## amorphous InGaZnO4 (cooled at 270 K/ps), Ga atom (bonded to 5 O; 3.36 Å from the defect) at an O vacancy (charge +2; the missing O was bonded to 2 Ga and 1 Zn; nearest metals Ga at 2.1 Å, Ga at 2.7 Å, Zn at 2.7 Å, Ga at 3.4 Å and Zn at 3.9 Å)
r2SCAN meta-GGA results
remark: not checked against measurements; a learned potential made the glass; without the cell's charged background, about 0.2 eV higher per unit of positive charge; with the core hole its sign may differ
Ga 1s binding energy shift in the initial-state approximation, relative to the Ga mean in the pristine film: 0.18 eV
initial-state Ga 1s core-level binding energy shift relative to the same atom in the defect-free structure: 0.33 eV